formula & system & theory & remark & result \\
\hline
the gas-phase dissociative electron attachment e⁻ + NbF3Cl2 → NbF3Cl + Cl⁻ & - & B2GP-PLYP-D3(BJ)//ωB97X-D3(BJ) & not checked against measurements & thermodynamic threshold (T = 0 K) -0.01 eV \\
Ru(0001) (clean surface) & RuO4 adsorbed on a full inhibitor layer of benzotriazole (bound by benzotriazole → C6H5N3*; 1.9 per nm²), less one molecule per cell,, 1.57 nm² cell & transition-state theory on optB88-vdW//r2SCAN+rVV10 & not checked against measurements; its electronic state is in doubt; with estimated vibrations & activation energy of non-dissociative desorption at 250 °C (Arrhenius) 3.99 eV; common logarithm of k$_{des}$ in s⁻¹ for the molecularly adsorbed species leaving intact at 150 °C -29.8; common logarithm of k$_{des}$ in s⁻¹ for the molecularly adsorbed species leaving intact at 250 °C -20.7; common logarithm of k$_{des}$ in s⁻¹ for the molecularly adsorbed species leaving intact at 350 °C -14.5 \\
Mo in place of one Ti atom 1.3 Å below the Al-terminated Al3Ti(110) surface & - & rev-vdW-DF2 & this method missed its lab check on pure metals & energy to replace one titanium atom with molybdenum using the elemental solids as reservoirs 0.12 eV; seg. energy (ref. like site at depth 4.0 Å, negative favors this site) -0.04 eV \\
H atom transfer from adsorbed CH$_{3}$C(CH$_{2}$)OH to the Al-terminated RuAl(100) surface, leaving CH$_{3}$C(CH)OH* & - & RPBE//rev-vdW-DF2 & - & reaction barrier measured from the adsorbed reactant 1.44 eV; TS energy vs. gas-phase reactant 0.91 eV \\